Crystal & Space group & Case & Method & Remark & net magnetization [μ_B/atom] \\
\hline
Co$_3$Pt$_2$Ni$_4$ & - & (100)-oriented slab, thickness ≈ 11 Å, indices referred to the ordered cell & GGA-PBEsol & - & 1.0 \\
(110) CoPt surface & P4/nmm & film thickness 7.6 Å & HSE12s & doubtful: the cells may be in different spin or electronic states, so their differences needn't come from the stated change & 1.3 \\
La$_4$Ce$_2$CoSn$_2$ & Amm2 & - & AM05+SOC & - & 0.2 \\
Mn4FePtNi4 & P4/m & (110) surface, 18.8 Å film & HSE06 & doubtful: the cells may differ in a second way, such as a distortion that only some of them made, so their differences needn't come from the stated change & 2.3 \\
(110) MnCu$_3$Al$_4$ surface & P4/mmm & film thickness 6.2 Å & HSE06 & - & 0.4 \\
TiFe2Al5 & I4/mmm & (100) surface, 7.8 Å film & r²SCAN & - & 0.7 \\
(110) CoPt$_2$Pd$_2$ surface & I4/mmm & film thickness 5.7 Å & HSE06 & - & 0.8 \\
Ru$_4$Ag$_2$CuNi$_5$ & Cm & - & GGA-PBEsol & - & 0.4 \\
FeNi$_4$Al$_3$ & Cmmm & - & MS-PBEl & not the ground state & 0.4 \\
Zr$_3$Fe$_2$Rh & P4/mmm & - & HSE06 & - & 0.4 \\
HoCsSe2 & R-3m & - & HSE06 & - & 1.0 \\
(10$\bar{1}$0) HfMn$_2$ surface & P6$_3$/mmc & film thickness 4.2 Å & r²SCAN & doubtful: the cell isn't fully relaxed & 1.9 \\
CoPt2Rh12 & I4/m & - & r²SCAN & - & 0.2 \\
VTlF$_2$ & - & (11$\bar{2}$0)-oriented slab, roughly 10 angstroms thick, using the ordered phase's crystallographic axes, outermost thallium atoms replaced by indium & HSE06 & - & 0.8 \\
Y$_3$Co$_2$Ni & P4/mmm & - & r²SCAN+rVV10 & - & 0.2 \\
TaMoFe4 & P-3m1 & (10-10) surface, 8.1 Å film & GGA-PBEsol & - & 0.7 \\
V2MoRu3 & P4/mmm & (101) surface, 11.1 Å film & r²SCAN & - & 0.1 \\
gadolinium(III) telluride & Pnma & - & HSE06 & - & 2.8 \\
CeCoSb$_2$ & P4/nmm & - & r²SCAN & doubtful & 0.1 \\
RuCoNiAl & I-4m2 & (100) surface, 5.4 Å film & HSE06 & - & 1.1 \\
Fe$_2$CuGa$_3$ & P4/mmm & - & r²SCAN & - & 0.6 \\
Rh$_3$CrAs$_4$ & Pm & - & r²SCAN & - & 0.2 \\
Pd6CoAl2 & Fmmm & - & GGA-PBEsol & - & 0.2 \\
Fe$_5$Al$_3$ & Cmmm & - & MS-PBEl & - & 0.1 \\